crystal	system	functional	remark	result
gas-phase protolysis Pt(acac)2 + H2O2 → Pt(acac)(OOH) + Hacac	Hacac: acetylacetone (enol), acac: acetylacetonate	ωB97X-D3(BJ)	-	length of the reacting Pt–O bond in the first reactant 1.99 angstrom; MBO of the reacting Pt–O bond in reactant 1 1.21; first reactant's Hirshfeld charge on platinum 0.34 e; length of the reacting H–O bond in the second reactant 0.97 angstrom; Mayer bond order of the reacting H-O bond in the second reactant 0.98
the gas-phase oxygen transfer PtCl2(CO)2 + N2O → PtOCl2(CO)2 + N2	-	ωB97X-D3(BJ)	a species has a lower, rearranged form	Pt-O distance (new bond, first product) 1.90 angstrom; Mayer bond order (MBO) of the newly formed Pt–O bond in the first product 0.93; q_Hirshfeld(Pt) in product 1 0.44 e
the gas-phase ligand exchange Pt(acac)2 + BCl3 → Pt(acac)Cl + BCl2OC(CH3)(CHC(CH3)(O))	acac: acetylacetonate	ωB97X-D3(BJ)	-	length of the reacting Pt–O bond in the first reactant 1.99 angstrom; MBO of the reacting Pt–O bond in reactant 1 1.21; first reactant's Hirshfeld charge on platinum 0.34 e; length of the reacting B–Cl bond in the second reactant 1.74 angstrom; Mayer bond order of the reacting B-Cl bond in the second reactant 1.33; Hirshfeld atomic charge q(B) in the second reactant 0.16 e
gas-phase protolysis Pt(acac)2 + CH3CH(CH3)OH → Pt(CH3CH(CH3)O)(acac) + Hacac	Hacac: acetylacetone (enol), acac: acetylacetonate	ωB97X-D3(BJ)	a species has a lower, rearranged form	Pt-O distance (new bond, first product) 1.96 angstrom; Mayer bond order (MBO) of the newly formed Pt–O bond in the first product 0.81; q_Hirshfeld(Pt) in product 1 0.35 e